DFT results

Crystal & Case & Theory & Remark & Calculated gap between filled and empty levels [eV] & Net spin moment of the cell [μB] & Largest spin moment on one atom [μB] \\
\hline
wolframite nickel(II) tungstate & Ti$_{\mathrm{W}}$, 1 in 4 & hybrid DFT (HSE06) & not the ground state & 1.460 & 6 & 1.736 \\